Simulation summary

zinc-blende gallium arsenide (F-43m, No. 216), V(As)-Si(Ga) pair, charge +1, spin 1/2, about Cs symmetry, nucleus: As with 4 Ga at 2.45 to 2.46 Å, 6.18 Å from the atom with the most spin, mean of 2 alike
functional: PBEsol on HSE06 geometries
remark: this charge is never the stable one
quadrupole coupling constant e²qQ/h of ⁷⁵As: 10.3 MHz
site spin magnetisation (Voronoi-cell integration): 0.017 electrons

cubic diamond (carbon), Be(C)-As(C) pair, charge 0, spin 1/2, about C3v symmetry, nucleus: As with 3 C at 1.80 Å and 1 Be at 1.89 Å, part of the defect and with the most spin
functional: PBEsol on HSE06 geometries
quadrupole coupling constant e²qQ/h of ⁷⁵As: -77.5 MHz
site spin magnetisation (Voronoi-cell integration): 0.199 electrons

α-quartz silica (P3_221, No. 154), Hf(Si)-As(Si) pair, charge 0, spin 1/2, about C1 symmetry, nucleus: As with 4 O at 1.72 to 1.86 Å, part of the defect and with the most spin
functional: r2SCAN on HSE06 geometries
remark: this charge is never the stable one
quadrupole coupling constant e²qQ/h of ⁷⁵As: -105 MHz
site spin magnetisation (Voronoi-cell integration): 0.424 electrons

rutile germania (P4_2/mnm, No. 136), As(Ge)-As(Ge) pair, charge +1, spin 1/2, about C2v symmetry, nucleus: As with 6 O at 1.88 to 2.01 Å, part of the defect and with the most spin
functional: hybrid DFT (HSE06)
remark: this charge is never the stable one
quadrupole coupling constant e²qQ/h of ⁷⁵As: -31.2 MHz
asymmetry parameter η: 0.35
site spin magnetisation (Voronoi-cell integration): 0.288 electrons
atomic s spin population ρ_s (PAW sphere): 0.308 electrons
l = 1 component of the spin population in the atom's PAW sphere: 0.001 electrons
d contribution to the site's PAW-sphere spin magnetisation: -0.002 electrons

4H-SiC (P63mc), As on Si's site next to Mg on Si's site, 4H polytype, charge 0, spin 1/2, on the quasi-cubic site of Si and the quasi-cubic site of Si, about C1 symmetry, nucleus: As with 4 C at 1.86 to 1.93 Å, part of the defect, 5.01 Å from the atom with the most spin
functional: hybrid DFT (HSE06)
quadrupole coupling constant e²qQ/h of ⁷⁵As: -40.7 MHz
asymmetry parameter η: 0.46
site spin magnetisation (Voronoi-cell integration): 0.002 electrons
l = 1 component of the spin population in the atom's PAW sphere: 0.001 electrons
d contribution to the site's PAW-sphere spin magnetisation: 0.001 electrons

wurtzite gallium nitride (P6_3mc, No. 186), Cd(Ga)-As(N) pair, charge 0, spin 1/2, about Cs symmetry, nucleus: As with 3 Ga at 2.27 to 2.28 Å and 1 Cd at 2.47 Å, part of the defect and with the most spin
functional: PBEsol on HSE06 geometries
quadrupole coupling constant e²qQ/h of ⁷⁵As: 188 MHz
site spin magnetisation (Voronoi-cell integration): 0.404 electrons